Calculated properties

formula  system  method  remark  result
S-site-doped 2H-MoS$_{2}$ (P63/mmc) with an atomic ratio As/(S + As) of 1% (3.7×10²⁰ cm⁻³)  bulk layered crystal, periodic array of neutral dopants, at the undoped r2SCAN+rVV10 lattice, no spin-orbit coupling  TASK on r²SCAN+rVV10 geometries  not checked against measurements  ΔE$_{VBM}$ (doped minus undoped, host cores aligned) 0.043 eV; unfolded spectral weight of the valence band maximum 98 %; As character of the VBM 1.1 %; ΔE$_{CBM}$ (doped minus undoped, host cores aligned) 0.008 eV; unfolded spectral weight of the conduction band minimum 98 %; projection of the CBM state onto As 0.1 %
F-43m SiGe containing 2.2×10²⁰ cm⁻³ of C_Si defects (0.926% of Si sites)  ordered alloy, periodic array of neutral dopants, at the undoped r2SCAN lattice, no spin-orbit coupling  LAK on r²SCAN geometries  not checked against measurements  ΔE$_{VBM}$ (doped minus undoped, host cores aligned) -0.002 eV; unfolded spectral weight of the valence band maximum 99 %; C character of the VBM 0.4 %; ΔE$_{CBM}$ (doped minus undoped, host cores aligned) 0.001 eV; unfolded spectral weight of the conduction band minimum 99 %; projection of the CBM state onto C 0.5 %
R3m InGaZnO$_{4}$ with 25% of the Zn atoms replaced by Be (3.1×10²¹ cm⁻³)  crystal with Ga and Zn in separate layers, periodic array of neutral dopants, at the undoped r2SCAN lattice, no spin-orbit coupling  TASK on r²SCAN geometries  not checked against measurements  ΔE$_{VBM}$ (doped minus undoped, host cores aligned) -0.179 eV; unfolded spectral weight of the valence band maximum 70 %; Be character of the VBM 0.2 %; ΔE$_{CBM}$ (doped minus undoped, host cores aligned) 0.046 eV; unfolded spectral weight of the conduction band minimum 99 %; projection of the CBM state onto Be 1.2 %
3C polytype of SiC (F-43m) with phosphorus substituting for 3.12% of the silicon at a dopant density of 1.5×10²¹ cm⁻³  periodic array of neutral dopants, at the undoped r2SCAN lattice, no spin-orbit coupling  LAK on r²SCAN geometries  not checked against measurements  ΔE$_{VBM}$ (doped minus undoped, host cores aligned) -0.052 eV; unfolded spectral weight of the valence band maximum 99 %; P character of the VBM 0.8 %; ΔE$_{CBM}$ (doped minus undoped, host cores aligned) -0.096 eV; unfolded spectral weight of the conduction band minimum 99 %; projection of the CBM state onto P 4.7 %
Si$_{3}$Ge (space group P-4m2) with 4.17% of the Si atoms replaced by Ga (1.5×10²¹ cm⁻³)  ordered alloy, periodic array of neutral dopants, site beside 2 Si and 2 Ge, at the undoped r2SCAN lattice, site symmetry mm2, no spin-orbit coupling  LAK on r²SCAN geometries  not checked against measurements; another form is close in energy, and other methods may prefer it  ΔE$_{VBM}$ (doped minus undoped, host cores aligned) 0.221 eV; unfolded spectral weight of the valence band maximum 93 %; Ga character of the VBM 7.1 %; ΔE$_{CBM}$ (doped minus undoped, host cores aligned) 0.113 eV; unfolded spectral weight of the conduction band minimum 98 %; projection of the CBM state onto Ga 2.4 %
InAs (F-43m) with a substitutional tellurium concentration of 1.1×10²¹ cm⁻³ (6.25% of the arsenic sublattice)  periodic array of neutral dopants, at the undoped r2SCAN+rVV10 lattice, no spin-orbit coupling  r²SCAN  not checked against measurements  ΔE$_{VBM}$ (doped minus undoped, host cores aligned) -0.098 eV; unfolded spectral weight of the valence band maximum 99 %; Te character of the VBM 5.2 %; ΔE$_{CBM}$ (doped minus undoped, host cores aligned) -0.029 eV; unfolded spectral weight of the conduction band minimum 99 %; projection of the CBM state onto Te 1.8 %
Se-site-doped 2H-WSe$_{2}$ (P63/mmc) with an atomic ratio As/(Se + As) of 1% (3.2×10²⁰ cm⁻³)  bulk layered crystal, periodic array of neutral dopants, at the undoped r2SCAN+rVV10 lattice, no spin-orbit coupling  TASK on r²SCAN+rVV10 geometries  not checked against measurements  ΔE$_{VBM}$ (doped minus undoped, host cores aligned) 0.049 eV; unfolded spectral weight of the valence band maximum 96 %; As character of the VBM 1.6 %; ΔE$_{CBM}$ (doped minus undoped, host cores aligned) 0.014 eV; unfolded spectral weight of the conduction band minimum 99 %; projection of the CBM state onto As 0.1 %
c-Ge (Fd-3m) at a substitutional In doping level of 8.1×10²⁰ cm⁻³ (atomic fraction 1.85%)  periodic array of neutral dopants, at the undoped r2SCAN lattice, no spin-orbit coupling, conduction band edge taken at L  TASK on r²SCAN geometries  not checked against measurements  ΔE$_{VBM}$ (doped minus undoped, host cores aligned) 0.190 eV; unfolded spectral weight of the valence band maximum 90 %; In character of the VBM 5.2 %; ΔE$_{CBM}$ (doped minus undoped, host cores aligned) 0.072 eV; unfolded spectral weight of the conduction band minimum 95 %; projection of the CBM state onto In 0.6 %